alpha-alumina, N at an interstitial site, charge +1, spin 1, about C1 symmetry, nucleus: O with 1 N at 1.26 Å and 2 Al at 1.86 to 2.16 Å, 1.26 Å from the atom with the most spin / DFT-HSE06 (remark: a lower, rearranged state exists; the ground state is unsure) / net p-electron spin within the atom's projector augmented-wave sphere: 0.462 electrons
low quartz (silica), pair made of Si-site P and H at an interstitial site, charge +1, spin 1/2, about C1 symmetry, nucleus: O with 2 Si at 1.61 to 1.63 Å, 2.85 Å from the atom with the most spin / DFT-HSE06 (remark: this charge is never the stable one) / net p-electron spin within the atom's projector augmented-wave sphere: 0.008 electrons
anatase titanium dioxide (#141), Ti-site Fe, charge 0, spin 2, about D2d symmetry, nucleus: O with 1 Fe at 1.83 Å and 2 Ti at 2.01 Å, 1.83 Å from the atom with the most spin, mean of 2 alike / DFT-HSE06 / net p-electron spin within the atom's projector augmented-wave sphere: -0.006 electrons
wurtzite GaN (P63mc), Fe on Ga's site next to interstitial H, charge 0, spin 2, about Cs symmetry, nucleus: N with 3 Ga at 1.92 to 1.94 Å and 1 Fe at 1.94 Å, 1.94 Å from the atom with the most spin / DFT-HSE06 / net p-electron spin within the atom's projector augmented-wave sphere: 0.052 electrons
sinoite (disilicon dinitride oxide), Si-site Sn, charge -1, spin 1/2, about C1 symmetry, nucleus: N with 2 Si at 1.68 to 1.69 Å and 1 Sn at 2.05 Å, 2.05 Å from the atom with the most spin / DFT-HSE06 (remark: this charge is never the stable one) / net p-electron spin within the atom's projector augmented-wave sphere: 0.030 electrons
HZO (#7), Hf-site Fe, polar orthorhombic phase, Hf and Zr in alternate (001) planes, charge -1, spin 5/2, about C1 symmetry, nucleus: O with 2 Zr at 2.10 to 2.23 Å, 1 Fe at 2.17 Å and 1 Hf at 2.24 Å, 2.17 Å from the atom with the most spin / DFT-HSE06 / net p-electron spin within the atom's projector augmented-wave sphere: 0.064 electrons
wurtzite zinc oxide (#186), oxygen–zinc divacancy, charge +2, spin 1, about Cs symmetry, nucleus: O with 4 Zn at 1.95 to 1.98 Å, 3.04 Å from the atom with the most spin, mean of 2 alike, the lower in isotropic coupling's size of 2 such / DFT-HSE06 / net p-electron spin within the atom's projector augmented-wave sphere: 0.029 electrons
monoclinic hafnium oxide, Hf-site Co, charge -2, spin 3/2, about C1 symmetry, nucleus: O with 3 Hf at 2.09 to 2.17 Å and 1 Co at 2.29 Å, 2.29 Å from the atom with the most spin / DFT-HSE06 / net p-electron spin within the atom's projector augmented-wave sphere: 0.016 electrons
α-quartz GeO2 (P3121), F on O's site, charge 0, spin 1/2, about C1 symmetry, nucleus: O with 2 Ge at 1.73 to 1.76 Å, 3.42 Å from the atom with the most spin / DFT-HSE06 (remark: this charge is never the stable one) / net p-electron spin within the atom's projector augmented-wave sphere: 0.002 electrons
monoclinic gallium oxide, O vacancy, charge +1, spin 1/2, on the O site with 3 Ga at a mean 1.91 Å, about Cs symmetry, nucleus: O with 3 Ga at 1.85 to 1.90 Å, 3.47 Å from the atom with the most spin, mean of 2 alike / DFT-HSE06 (remark: this charge is never the stable one) / net p-electron spin within the atom's projector augmented-wave sphere: 0.009 electrons
cubic Y2O3 (Ia-3), vacancy of O next to a vacancy of O, charge +1, spin 1/2, about C2 symmetry, nucleus: O with 4 Y at 2.24 to 2.32 Å, 4.5 Å from the atom with the most spin, mean of 2 alike / DFT-HSE06 / net p-electron spin within the atom's projector augmented-wave sphere: 0.006 electrons
rutile SnO2 (P42/mnm), F on O's site next to a vacancy of Sn, charge -2, spin 1/2, about C1 symmetry, nucleus: O with 2 Sn at 2.07 to 2.10 Å, with the most spin / DFT-HSE06 / net p-electron spin within the atom's projector augmented-wave sphere: 0.725 electrons
β-silicon nitride (#176), pair made of Si-site B and Si-site P, charge +1, spin 1/2, about C1 symmetry, nucleus: N with 1 B at 1.71 Å and 2 Si at 1.82 Å, with the most spin / DFT-HSE06 / net p-electron spin within the atom's projector augmented-wave sphere: 0.494 electrons
h-boron nitride (#194), pair made of the B vacancy and H at an interstitial site, at the measured lattice, charge 0, spin 1, about C2v symmetry, nucleus: N with 3 B at 1.44 to 1.45 Å, 2.36 Å from the atom with the most spin, mean of 2 alike, the lower in isotropic coupling's size of 2 such / DFT-HSE06 / net p-electron spin within the atom's projector augmented-wave sphere: 0.036 electrons
IGZO (#10), zinc divacancy, Ga and Zn ordered in rows, charge -1, spin 1/2, about C1 symmetry, nucleus: O with 1 O at 1.31 Å and 1 In at 2.27 Å, part of the defect and with the most spin / DFT-HSE06 / net p-electron spin within the atom's projector augmented-wave sphere: 0.416 electrons
rock-salt magnesium oxide, O-site N, charge +2, spin 1/2, about C2v symmetry, nucleus: O with 1 N at 1.46 Å and 4 Mg at 1.98 to 2.29 Å, 1.46 Å from the atom with the most spin / DFT-HSE06 (remark: this charge is never the stable one) / net p-electron spin within the atom's projector augmented-wave sphere: 0.096 electrons
baddeleyite (zirconia), O-site N, charge 0, spin 1/2, on the O site with 3 Zr at a mean 2.09 Å, about C1 symmetry, nucleus: O with 3 Zr at 2.05 to 2.16 Å, 2.83 Å from the atom with the most spin / DFT-HSE06 (remark: this charge is never the stable one) / net p-electron spin within the atom's projector augmented-wave sphere: 0.025 electrons
hexagonal La2O3 (P-3m1), vacancy of O next to interstitial H, charge -2, spin 3/2, on the O site with 4 La at a mean 2.39 Å, about C3v symmetry, nucleus: O with 6 La at 2.68 to 2.83 Å, 6.52 Å from the atom with the most spin, mean of 3 alike / DFT-HSE06 (remark: the ground state is unsure) / net p-electron spin within the atom's projector augmented-wave sphere: 0.004 electrons
HfSiO4 (I41/amd), vacancy of Si, charge 0, spin 1, about C1 symmetry, nucleus: O with 1 O at 1.21 Å and 2 Hf at 2.39 to 2.64 Å, 1.21 Å from the atom with the most spin / DFT-HSE06 (remark: a lower, rearranged state exists; the state is in doubt) / net p-electron spin within the atom's projector augmented-wave sphere: 0.613 electrons
wurtzite AlN (P63mc), vacancy of Al, charge -2, spin 1/2, about Cs symmetry, nucleus: N with 3 Al at 1.87 to 1.88 Å, with the most spin / DFT-HSE06 / net p-electron spin within the atom's projector augmented-wave sphere: 0.512 electrons